pyrochlore O7Rh2Tl2 / r2SCAN / heat of formation: -0.9 eV/atom
AsLi4Sb3Sr4 (Pmc21, No. 26) / r2SCAN / heat of formation: -1.1 eV/atom
O32RaSc16Zn7 (Cm, No. 8) / r2SCANh / mean atomic volume: 12 Å^3/atom
Mo2GeC (P63/mmc), (10-11) surface / r2SCAN / surface energy γ: 1.5 J/m^2
O2Ta11 (P1, No. 1) / r2SCAN / shear modulus μ: 79 GPa / Young's modulus E: 213 GPa
AgF8KY2 (P21/m, No. 11) / r2SCAN / heat of formation: -3.7 eV/atom
AlGaRu2 (Fm-3m, No. 225) / r2SCAN / crystallographic density Dx: 9.28 g/cc / ΔE vs. competing phases: 7 meV/atom / energy of cohesion: 5.27 eV/atom / DOS at the Fermi level: 0.82 per eV per atom
FeScSi (Pnma, No. 62), spin-paired calculation / r2SCAN / crystallographic density Dx: 4.93 g/cc / energy of cohesion: 4.97 eV/atom / DOS at the Fermi level: 1.126 per eV per atom
As2Ca4O (110) (Pnma, No. 62) / r2SCAN+rVV10 / surface energy γ: 0.9 J/m^2
CaNdNiO6Ta (Pc, No. 7) / PBE0 (remark: 4f levels left out) / computed Eg (direct): 5.99 eV
BiO4Y (P2/c, No. 13) / G0W0@r2SCAN (with r2SCAN's spin-orbit coupling added) / computed direct bandgap Eg,dir (G0W0 with SOC): 2.34 eV / computed direct QP gap minus fundamental QP gap (G_0W_0, SOC included): 0.06 eV
Y13C62 (P-1) / PBEsol / heat of formation: -0.1 eV/atom
GeNi4Y (010) (Cmmm, No. 65) / r2SCAN / r2SCAN E_ads(NH3, molecular): -0.90 eV
2H-BaMnO3 (10-10) (P63/mmc, No. 194) / the study of adsorption in HSE06 (starting from r2SCAN's structures) / HSE06 adsorption energy of H: -0.49 eV
Sb2Po3 (R-3m) / r2SCAN+D4 / mean atomic volume: 35 Å^3/atom
CaF6MgRb2 (P4/mbm, No. 127) / r2SCAN / heat of formation: -3.6 eV/atom